First-principles data

| compound | symmetry | method | remark | result |
|---|---|---|---|---|
| NaCl-type HoS(100)/tetragonal XeIF₇(001) | - | r²SCAN+rVV10 | this method failed a lab check: work of separation | work per unit area to separate the interface into two free surfaces 5.55 J/m^2 |
| GaSb(100)/ScSi interface | - | r²SCAN with HSE06 band edges | this method failed a lab check: a barrier's change between two contacts on one III–V crystal; this method failed a lab check: a barrier's change between two nitrides or other such compounds on Si or Ge | n-SBH 0.175 eV; p-SBH 0.363 eV |
| orthorhombic Sr₃As₄(110)/cubic Si(100) heterointerface, lattice match 2 | - | r²SCAN+rVV10 with HSE06 band edges | - | valence-band offset (Sr₃As₄ minus Si) -0.0761 eV; conduction-band offset (Sr₃As₄ minus Si) -0.0613 eV |
| vertical SnSe/PbI₂ heterostructure of monolayers | - | r²SCAN+rVV10 with HSE06 band edges | - | conduction-band offset (SnSe minus PbI₂) 1.07 eV |
| orthorhombic Co₂Si(001)/cubic ZrC(100) | - | r²SCAN+rVV10 | - | work per unit area to separate the interface into two free surfaces 2.56 J/m^2; d_min (film–substrate) 1.83 Å; work function difference (Co₂Si minus ZrC) 0.588 eV |
| In₀.₂₅Ga₀.₇₅As/GaAs₀.₆₂₅Sb₀.₃₇₅ heterostructure (substrate: GaAs(001)) | - | HSE06 with spin–orbit coupling | - | conduction-band offset (GaAs₀.₆₂₅Sb₀.₃₇₅ minus In₀.₂₅Ga₀.₇₅As) 0.341 eV; valence-band offset (In₀.₂₅Ga₀.₇₅As minus GaAs₀.₆₂₅Sb₀.₃₇₅) -0.432 eV; computed band gap E_g of In₀.₂₅Ga₀.₇₅As 0.950 eV; computed band gap E_g of GaAs₀.₆₂₅Sb₀.₃₇₅ 0.859 eV |
| W(110) on top of HfO₂(101) (tetragonal zirconia type) | - | r²SCAN+rVV10 | this method failed a lab check: a work of adhesion's change between two substrates | reversible work per unit area to separate the interface into two free surfaces 1.86 J/m^2; work of adhesion (capped at twice the metal surface energy) 1.86 J/m^2; wetting angle 122 degrees |
| Cd0.25Mg0.75Se/Hg0.25Mg0.75Se on Hg0.25Mg0.75Se(110) | - | HSE06 with spin–orbit coupling | - | conduction-band offset (Hg₀.₂₅Mg₀.₇₅Se minus Cd₀.₂₅Mg₀.₇₅Se) -0.448 eV; computed band gap E_g of Hg₀.₂₅Mg₀.₇₅Se 2.11 eV |
| Immm LiC(011) on Fd-3m Si(110), fit 4 | - | r²SCAN+rVV10 | - | work per unit area to separate the interface into two free surfaces 1.11 J/m^2; d_min (film–substrate) 1.83 Å; potential step due to the interface dipole -2.40 eV |
| strontium indium phosphide SrIn₂P₂ | P6₃/mmc | r²SCAN+rVV10 | - | net spin moment 0.00 Bohr magnetons per atom |
| ferroelectric orthorhombic ZrO₂(100)/orthorhombic Si₂N₂O(110) heterointerface | - | r²SCAN+rVV10 with HSE06 band edges | - | valence-band offset (ZrO₂ minus Si₂N₂O) -1.34 eV; conduction-band offset (ZrO₂ minus Si₂N₂O) -2.49 eV |
| Pt₃Bi gate on a-Al₂O₃ | - | r2SCAN | a learned potential made the glass | metal work function after separation from the dielectric 4.10 eV; unrelaxed work of separation 0.374 J/m^2 |
| cubic GaAs(110)/cubic IrP₃(110) heterointerface | - | r²SCAN+rVV10 with HSE06 band edges | - | valence-band offset (GaAs minus IrP₃) -0.904 eV; conduction-band offset (GaAs minus IrP₃) -0.293 eV |
| Fm-3m Au(100) on Cmce Ba2PdF6(111), fit 2 | - | r²SCAN+rVV10 | - | d_min (film–substrate) 2.27 Å; potential step due to the interface dipole 1.14 eV |
| Fm-3m MgO(100) on Pm-3m SrTiO3(100) | - | r²SCAN+rVV10 | - | work per unit area to separate the interface into two free surfaces 1.06 J/m^2; d_min (film–substrate) 2.06 Å; potential step due to the interface dipole -1.02 eV |
| film of tetragonal TiGa₃(101) on tetragonal LaOF(101) | - | r²SCAN+rVV10 with HSE06 band edges | this method failed a lab check: a barrier's change between two metals on one substrate | n-SBH 2.92 eV; p-SBH 3.47 eV |